rutile GeO₂ (P4₂/mnm), Ag(Ge) center, charge -1, spin 1, about D2h symmetry, nucleus: Ge with 6 O at 1.84 to 1.92 Å, 3.44 Å from the atom with the most spin, mean of 4 alike by PBEsol on HSE06 geometries -> quadrupole coupling eQVzz/h of ⁷³Ge 10.3 MHz, net spin on the atom (in its Voronoi cell) 0.002 electrons
w-AlN, Zn(Al)-Ge(Al) complex, charge +1, spin 1/2, about C1 symmetry, nucleus: Ge with 4 N at 1.83 to 1.88 Å, part of the defect, 3.76 Å from the atom with the most spin by PBEsol on HSE06 geometries -> quadrupole coupling eQVzz/h of ⁷³Ge 12.8 MHz, net spin on the atom (in its Voronoi cell) 0.000 electrons